- La$_9$YMg$_2$ (P4/mmm, No. 123): DFT (r2SCAN) net magnetic moment μ 0.00 Bohr magnetons per atom
- Li$_3$Fe$_2$(AsO$_4$)$_3$ (P2$_1$/c, No. 14): r²SCAN+U net magnetic moment μ 0.00 Bohr magnetons per atom
- Sr$_5$Ga$_2$Ge (I4/mcm, No. 140): DFT (r2SCAN) net magnetic moment μ 0.18 Bohr magnetons per atom
- Sc2FeAl3 (R-3m): DFT (r2SCAN) net magnetic moment μ 0.48 Bohr magnetons per atom
- Sc$_4$PdIn$_3$ (P4/mmm, No. 123): DFT (r2SCAN) net magnetic moment μ 0.00 Bohr magnetons per atom
- La$_6$GaGe$_2$ (Immm, No. 71): DFT (r2SCAN) net magnetic moment μ 0.06 Bohr magnetons per atom
- Rb$_3$HgF$_6$ (P2$_1$/c, No. 14): DFT (r2SCAN) net magnetic moment μ 0.00 Bohr magnetons per atom
- SrCu4Au3O12 (Im-3): DFT (r2SCAN) net magnetic moment μ 0.04 Bohr magnetons per atom
- Co$_4$RhIr (F-43m, No. 216): DFT (r2SCAN) net magnetic moment μ 1.61 Bohr magnetons per atom
- K$_4$NaHg$_3$F$_{12}$ (Im-3m, No. 229): DFT (r2SCAN) net magnetic moment μ 0.05 Bohr magnetons per atom
- Ba$_3$Fe$_2$RuO$_9$ (P-3m1, No. 164): r²SCAN+U net magnetic moment μ 0.13 Bohr magnetons per atom
- CaNb(PO$_4$)$_2$ (C2/m, No. 12): DFT (r2SCAN) net magnetic moment μ 0.00 Bohr magnetons per atom
- PdCr$_2$Te$_6$ (P-31m, No. 162): r²SCAN+rVV10 net magnetic moment μ 0.00 Bohr magnetons per atom
- Sc$_5$ZrIn$_6$ (Immm, No. 71): DFT (r2SCAN) net magnetic moment μ 0.00 Bohr magnetons per atom
- Na$_2$CuScF$_7$ (Pnma, No. 62): r²SCAN+U net magnetic moment μ 0.00 Bohr magnetons per atom
- CuCoSiS$_4$ (Imma, No. 74): DFT (r2SCAN) net magnetic moment μ 0.00 Bohr magnetons per atom